DFT results

According to RPBE//rev-vdW-DF2, the reaction Ti(CH3)2Cp2(g) + 7/2 [AlI3]2(g) + 17/2 H2(g) → Al3Ti(s) + 2 AlCp(g) + 2 Al(CH3)I2(g) + 17 HI(g) (remark: this method missed its lab check, putting depositions too far uphill) has an electronic reaction energy ΔE_r of 18.05 eV, a reaction free energy ΔG(T = 200 °C, p_i = 1 bar for each gas) of 11.16 eV, a reaction free energy ΔG(T = 300 °C, p_i = 1 bar for each gas) of 9.89 eV and a reaction free energy ΔG(T = 400 °C, p_i = 1 bar for each gas) of 8.64 eV. According to RPBE//rev-vdW-DF2, the reaction Ir(acac)3(g) + 24 H2O(g) → Ir(s) + 15 CO2(g) + 69/2 H2(g) (acac: acetylacetonate) (remark: this method missed its lab check, putting depositions too far uphill) has an electronic reaction energy ΔE_r of 10.07 eV, a reaction free energy ΔG(T = 200 °C, p_i = 1 bar for each gas) of -9.45 eV, a reaction free energy ΔG(T = 300 °C, p_i = 1 bar for each gas) of -12.19 eV and a reaction free energy ΔG(T = 400 °C, p_i = 1 bar for each gas) of -15.03 eV. At the optB88-vdW//rev-vdW-DF2 level, the reaction Ru(cymene)(tmm)(g) + 4 CH3CH(CH3)OH(g) → Ru(s) + 4 CH3C(CH3)O(g) + 7 C2H4(g) (cymene: p-cymene, tmm: trimethylenemethane) (remark: this method missed its lab check, putting depositions too far uphill) shows an electronic reaction energy ΔE_r of 4.66 eV, a reaction free energy ΔG(T = 200 °C, p_i = 1 bar for each gas) of -1.16 eV, a reaction free energy ΔG(T = 300 °C, p_i = 1 bar for each gas) of -2.22 eV and a reaction free energy ΔG(T = 400 °C, p_i = 1 bar for each gas) of -3.28 eV. According to optB88-vdW//rev-vdW-DF2, the reaction 15 Ni2Si(s) + Ni(Me-amd)2(g) → Ni31Si12(s) + Si3N4(s) + 7/2 C(s) + 9/2 CH4(g) (Me-amd: N,N'-dimethylacetamidinate) (remark: this method missed its lab check, putting depositions too far uphill) has an electronic reaction energy ΔE_r of -9.36 eV, a reaction free energy ΔG(T = 200 °C, p_i = 1 bar for each gas) of -11.19 eV, a reaction free energy ΔG(T = 300 °C, p_i = 1 bar for each gas) of -11.50 eV and a reaction free energy ΔG(T = 400 °C, p_i = 1 bar for each gas) of -11.80 eV. At the rev-vdW-DF2 level, the reaction MoF5(g) → 1/6 Mo(s) + 5/6 MoF6(g) (remark: this method missed its lab check, putting depositions too far uphill) shows an electronic reaction energy ΔE_r of -0.58 eV, a reaction free energy ΔG(T = 200 °C, p_i = 1 bar for each gas) of -0.21 eV, a reaction free energy ΔG(T = 300 °C, p_i = 1 bar for each gas) of -0.13 eV and a reaction free energy ΔG(T = 400 °C, p_i = 1 bar for each gas) of -0.06 eV. At the optB88-vdW//rev-vdW-DF2 level, the reaction Rh(acac)(CO)2(g) + 27/2 O3(g) → Rh(s) + 7 CO2(g) + 27/2 O2(g) + 7/2 H2O(g) (acac: acetylacetonate) (remark: this method missed its lab check, putting depositions too far uphill) shows an electronic reaction energy ΔE_r of -46.86 eV, a reaction free energy ΔG(T = 200 °C, p_i = 1 bar for each gas) of -52.97 eV, a reaction free energy ΔG(T = 300 °C, p_i = 1 bar for each gas) of -54.28 eV and a reaction free energy ΔG(T = 400 °C, p_i = 1 bar for each gas) of -55.56 eV. At the r2SCAN+rVV10//rev-vdW-DF2 level, the reaction Ni(PF3)4(g) + Si2Cl6(g) + 3 H2(g) → NiSi2(s) + 4 PF3(g) + 6 HCl(g) (remark: this method missed its lab check, putting depositions too far uphill) shows an electronic reaction energy ΔE_r of 6.13 eV, a reaction free energy ΔG(T = 200 °C, p_i = 1 bar for each gas) of 2.17 eV, a reaction free energy ΔG(T = 300 °C, p_i = 1 bar for each gas) of 1.40 eV and a reaction free energy ΔG(T = 400 °C, p_i = 1 bar for each gas) of 0.65 eV. According to r2SCAN+rVV10//rev-vdW-DF2, the reaction NbCp(CO)4(g) + 16/3 SiH2Cl2(g) → NbSi2(s) + 10/3 SiHCl3(g) + 5/3 CH3CCH(g) + 4 CO(g) + 5/2 H2(g) + 2/3 HCl(g) (remark: this method missed its lab check, putting depositions too far uphill) has an electronic reaction energy ΔE_r of 4.76 eV, a reaction free energy ΔG(T = 200 °C, p_i = 1 bar for each gas) of 0.74 eV, a reaction free energy ΔG(T = 300 °C, p_i = 1 bar for each gas) of -0.03 eV and a reaction free energy ΔG(T = 400 °C, p_i = 1 bar for each gas) of -0.80 eV. At the r2SCAN+rVV10//rev-vdW-DF2 level, the reaction 2 NiAl(s) + Al(CH3CH(CH2)CH3)3(g) → Ni2Al3(s) + 21/4 C(s) + 27/4 CH4(g) (remark: this method missed its lab check, putting depositions too far uphill) shows an electronic reaction energy ΔE_r of -3.15 eV, a reaction free energy ΔG(T = 200 °C, p_i = 1 bar for each gas) of -6.96 eV, a reaction free energy ΔG(T = 300 °C, p_i = 1 bar for each gas) of -7.66 eV and a reaction free energy ΔG(T = 400 °C, p_i = 1 bar for each gas) of -8.35 eV. According to RPBE//rev-vdW-DF2, the reaction W((CH3)3CN)2(N(CH3)2)2(g) + 2 SiH4(g) → WSi2(s) + 2 CH3C(CH2)CH3(g) + 2 CH3NCH2(g) + 3 H2(g) + 2 NH3(g) (remark: this method missed its lab check, putting depositions too far uphill) has an electronic reaction energy ΔE_r of 0.46 eV, a reaction free energy ΔG(T = 200 °C, p_i = 1 bar for each gas) of -3.87 eV, a reaction free energy ΔG(T = 300 °C, p_i = 1 bar for each gas) of -4.72 eV and a reaction free energy ΔG(T = 400 °C, p_i = 1 bar for each gas) of -5.57 eV. At the RPBE//rev-vdW-DF2 level, the reaction 6 Al(CH3)3(g) + 1/2 [ScBr3]2(g) → Al3Sc(s) + 3 AlBr(g) + 18 CH3(g) (remark: this method missed its lab check, putting depositions too far uphill) shows an electronic reaction energy ΔE_r of 34.43 eV, a reaction free energy ΔG(T = 200 °C, p_i = 1 bar for each gas) of 23.60 eV, a reaction free energy ΔG(T = 300 °C, p_i = 1 bar for each gas) of 21.68 eV and a reaction free energy ΔG(T = 400 °C, p_i = 1 bar for each gas) of 19.79 eV. According to RPBE//rev-vdW-DF2, the reaction 1/2 Rh(s) + H2O2(g) → 1/2 RhO2(s) + H2O(g) (remark: not checked against measurements) has an electronic reaction energy ΔE_r of -2.05 eV, a reaction free energy ΔG(T = 200 °C, p_i = 1 bar for each gas) of -1.92 eV, a reaction free energy ΔG(T = 300 °C, p_i = 1 bar for each gas) of -1.89 eV and a reaction free energy ΔG(T = 400 °C, p_i = 1 bar for each gas) of -1.86 eV. According to optB88-vdW//rev-vdW-DF2, the reaction Co(Me-amd)2(g) + 3/2 Al(CH3)2Cl(g) → CoAl(s) + 1/2 AlCl3(g) + 2 CH3CN(g) + 5/2 C2H2(g) + 2 HCN(g) + 7 H2(g) (Me-amd: N,N'-dimethylacetamidinate) (remark: this method missed its lab check, putting depositions too far uphill) has an electronic reaction energy ΔE_r of 10.74 eV, a reaction free energy ΔG(T = 200 °C, p_i = 1 bar for each gas) of 1.95 eV, a reaction free energy ΔG(T = 300 °C, p_i = 1 bar for each gas) of 0.49 eV and a reaction free energy ΔG(T = 400 °C, p_i = 1 bar for each gas) of -0.98 eV. According to r2SCAN+rVV10//rev-vdW-DF2, the reaction TiI₄(g) + 4 SiH₂Cl₂(g) → TiSi₂(s) + 2 SiI₂(g) + 8 HCl(g) (remark: this method missed its lab check, putting depositions too far uphill) has an electronic reaction energy ΔE_r of 9.75 eV, a reaction free energy ΔG(T = 200 °C, p_i = 1 bar for each gas) of 6.42 eV, a reaction free energy ΔG(T = 300 °C, p_i = 1 bar for each gas) of 5.77 eV and a reaction free energy ΔG(T = 400 °C, p_i = 1 bar for each gas) of 5.12 eV. According to optB88-vdW//rev-vdW-DF2, the reaction IrH(PF3)4(g) + 2 SiH3Cl(g) → IrSi(s) + 4 PF3(g) + SiCl2(g) + 7/2 H2(g) (remark: this method missed its lab check, putting depositions too far uphill) has an electronic reaction energy ΔE_r of 1.91 eV, a reaction free energy ΔG(T = 200 °C, p_i = 1 bar for each gas) of -2.21 eV, a reaction free energy ΔG(T = 300 °C, p_i = 1 bar for each gas) of -2.98 eV and a reaction free energy ΔG(T = 400 °C, p_i = 1 bar for each gas) of -3.74 eV. According to optB88-vdW//rev-vdW-DF2, the reaction 3/2 [NiCl2]2(g) + SiCl4(g) + 5 H2(g) → Ni3Si(s) + 10 HCl(g) (remark: this method missed its lab check, putting depositions too far uphill) has an electronic reaction energy ΔE_r of -0.72 eV, a reaction free energy ΔG(T = 200 °C, p_i = 1 bar for each gas) of -2.06 eV, a reaction free energy ΔG(T = 300 °C, p_i = 1 bar for each gas) of -2.34 eV and a reaction free energy ΔG(T = 400 °C, p_i = 1 bar for each gas) of -2.62 eV. According to r2SCAN+rVV10//rev-vdW-DF2, the reaction 5 CoSi(s) + Co(tmeda)Cl2(g) → 3 Co2Si(s) + 1/2 Si3N4(s) + 2 C(s) + 1/2 SiCl4(g) + 4 CH4(g) (tmeda: tetramethylethylenediamine) (remark: this method missed its lab check, putting depositions too far uphill) has an electronic reaction energy ΔE_r of -5.00 eV, a reaction free energy ΔG(T = 200 °C, p_i = 1 bar for each gas) of -7.55 eV, a reaction free energy ΔG(T = 300 °C, p_i = 1 bar for each gas) of -7.98 eV and a reaction free energy ΔG(T = 400 °C, p_i = 1 bar for each gas) of -8.42 eV. At the optB88-vdW//rev-vdW-DF2 level, the reaction Co(CH2CHCH2)(CO)3(g) + SiH3CH3(g) → CoSi(s) + C2H4(g) + C2H2(g) + 3 CO(g) + 5/2 H2(g) (remark: this method missed its lab check, putting depositions too far uphill) shows an electronic reaction energy ΔE_r of 4.51 eV, a reaction free energy ΔG(T = 200 °C, p_i = 1 bar for each gas) of 0.53 eV, a reaction free energy ΔG(T = 300 °C, p_i = 1 bar for each gas) of -0.20 eV and a reaction free energy ΔG(T = 400 °C, p_i = 1 bar for each gas) of -0.92 eV. According to optB88-vdW//rev-vdW-DF2, the reaction Ta(N(CH3)2)5(g) + 4 SiH2I2(g) → TaSi2(s) + 2 SiI4(g) + 5 HCN(g) + 13/2 H2(g) + 5 CH4(g) (remark: this method missed its lab check, putting depositions too far uphill) has an electronic reaction energy ΔE_r of 6.06 eV, a reaction free energy ΔG(T = 200 °C, p_i = 1 bar for each gas) of -4.00 eV, a reaction free energy ΔG(T = 300 °C, p_i = 1 bar for each gas) of -5.80 eV and a reaction free energy ΔG(T = 400 °C, p_i = 1 bar for each gas) of -7.60 eV. According to r2SCAN+rVV10//rev-vdW-DF2, the reaction of TaF₅ vapor with 5 equiv of AlI₃ gas yielding solid tantalum, 5 equiv of AlFI₂ gas and 5/2 equiv of I2 gas (remark: this method missed its lab check, putting depositions too far uphill) has an electronic reaction energy ΔE_r of 4.30 eV, a reaction free energy ΔG(T = 200 °C, p_i = 1 bar for each gas) of 3.17 eV, a reaction free energy ΔG(T = 300 °C, p_i = 1 bar for each gas) of 2.95 eV and a reaction free energy ΔG(T = 400 °C, p_i = 1 bar for each gas) of 2.72 eV. At the RPBE//rev-vdW-DF2 level, the reaction Cu(hfac)(vtms)(g) + 3/2 [AlI3]2(g) + 7/2 H2(g) → CuAl2(s) + Al(hfac)I2(g) + vtms(g) + 7 HI(g) (hfac: hexafluoroacetylacetonate, vtms: vinyltrimethylsilane, SiC5H12) (remark: this method missed its lab check, putting depositions too far uphill) shows an electronic reaction energy ΔE_r of 5.05 eV, a reaction free energy ΔG(T = 200 °C, p_i = 1 bar for each gas) of 2.57 eV, a reaction free energy ΔG(T = 300 °C, p_i = 1 bar for each gas) of 2.10 eV and a reaction free energy ΔG(T = 400 °C, p_i = 1 bar for each gas) of 1.65 eV.